Simulation summary

According to DFT (r2SCAN), layered hexagonal (held flat) GaN with Be on 25% of the cation sites and Hf on 25% of the cation sites (stress-free, one quasi-random Ga24Be12Hf12N48 cell) (remark: not checked against measurements) has an a-axis length of 3.315 Å and a unit-cell edge c of 4.730 Å. According to HISS + one-dimensional multiphonon theory with HSE06 coupling, substitutional technetium in α-germanium (M_tot = 1 μ_B at q = 0, M_tot = 0 μ_B at q = -1) (remark: from an extrapolated curve; other routes probably dominate; such values missed their lab check badly, and real capture can be far faster) has a σp (direct multiphonon, 300 K, q = -1) of 5.3e-23 cm².